Simulation summary

Calculations on the first transition state in the aqueous cleavage of the Si-N bond of Si(NH2)2F-NHSiH3 (a cluster model of silicon nitride) by acid hydrolysis with H3O⁺ (4 further explicit waters, etchant at 1 mol/L, associative path; at this point: Si-O forms) with ωB97M-V/SMD//B3LYP-D4 yield a Wiberg bond index (WBI) for the Si-N bond to the departing group of 0.82, an IAO partial charge of the central Si of 1.89 e, an IAO atomic charge on the departing N atom of -1.20 e and a Wiberg bond index of the forming Si–O bond of 0.09.

Calculations on BH adsorbed on W(110) with rev-vdW-DF2 yield a net Bader charge of the adsorbate of -0.62 e, a ΔΦ (after minus before adsorption) at one adsorbate per 1.14 nm² of 0.11 eV and a highest harmonic vibrational frequency of the adsorbate of 2482 cm^-1.

With r²SCAN, we obtain for O vacancy in amorphous In–Zn–O with a cation ratio In:Zn of 5:1 (remark: a learned potential made the glass; not checked against measurements) a sample-to-sample standard deviation of the long-range migration barrier out of the deepest site, charge state +2 of 0.16 eV.

Calculations on the gas-phase addition of SiH<sub>4</sub> to MoO<sub>2</sub>F<sub>2</sub> to form MoH(O)(SiH<sub>3</sub>O)F<sub>2</sub> with CCSD(T)//ωB97X-D3(BJ) (remark: not checked against measurements) yield a H(products) − H(reactants) at 298 K of -30.4 kJ mol⁻¹.